RuO$_4$ adsorbed on a free-standing hexagonal BN monolayer, adsorbed as the whole molecule, 0.74 per square nanometre by HSE06-D3//r2SCAN+rVV10 (remark: not checked against measurements) => adsorption energy (negative if bound) -0.36 eV
amorphous-phase GeSe$_2$, one CO2 molecule, closest guest–host pair O···Se at 2.85 Å, in one cell's bottleneck centred 2.62 Å from the nearest atom of the glass without the guest by r2SCAN+rVV10 (remark: not checked against measurements; a learned potential made the glass; the top is approximate, as no saddle converged) => barrier to permeation (highest point of the easiest path through the glass, relative to the free gas) 0.17 eV, barrier to diffusion (highest point of the easiest path through the glass, relative to the lowest site) 0.55 eV, zero-point correction to the barrier to permeation 0.02 eV